Computed values

We ran PBEsol ΔSCF on r2SCAN+rVV10 geometries on a surface Si atom (bonded to 3 Ge, and to Ti of the adsorbate; level with the adsorbate-free surface's top heavy atom) beside the adsorbed product of the step Si-H* + TiCl4 → Si-TiCl3* + HCl on (100)-oriented Si0.5Ge0.5 in the 2×1 dimer reconstruction with one chemisorbed H at every dimer atom (coverage 0.82 per nm²) (remark: its lab check passed, but had no case like this; one random arrangement of the alloy; the product may have lower forms) and found that its Si 2p3/2 binding energy (referenced to the vacuum level of the adsorbate-free surface, calibrated to one measured line) is 103.87 eV and its Si 2p3/2 binding energy shift relative to the substrate peak is -0.21 eV.

We ran r2SCAN ΔSCF on r2SCAN+rVV10 geometries on a surface Si atom (bonded to 2 Si, and to O and Cl of the adsorbate; 0.6 Å above the adsorbate-free surface's top heavy atom) beside intact adsorbed MoOCl4 on Si(100)-(2×1) with two H atoms per dimer, one at each end (coverage 0.85 per nm²) (remark: its lab check passed, but had no case like this; partly dissociated, with a bond stretched by over 18%; at best metastable, as a reacted form is lower; a bond of the surface opens) and found that its Si 2p3/2 binding energy (referenced to the vacuum level of the adsorbate-free surface, calibrated to one measured line) is 105.77 eV, its Si 2p3/2 binding energy shift relative to the substrate peak is 1.92 eV, its Si 2p3/2 initial-state shift vs. the substrate line is 1.46 eV and its final-state (screening) contribution to the Si 2p3/2 binding energy shift from the substrate line is 0.46 eV.